{"compound": "CaTiO3 (perovskite, 8 f.u. cell, 3 Sn in place of Ti)", "system": "one quasi-random cell, stress-free, space group P1, pseudocubic axes a ≤ b ≤ c", "method": "PBEsol", "remark": "not checked against measurements; the cell is polar, so this may be a frozen ferroelectric's response; includes local shifts around the defects", "formal-charge ionic polarization [μC/cm2]": 5.5}